DFT results

At the r2SCAN+rVV10 level, Cl3H9N3Rh (space group P21/m, no. 11) shows a per-atom electron population of the occupied Rh(4d) states of 7.6, an occupied Rh 4d band center relative to the valence band maximum of -1.72 eV, a per-atom electron population of the occupied N(2p) states of 4.2, an occupied N 2p band center relative to the valence band maximum of -6.42 eV, a per-atom electron population of the occupied H(1s) states of 0.4 and an occupied H 1s band center relative to the valence band maximum of -7.28 eV.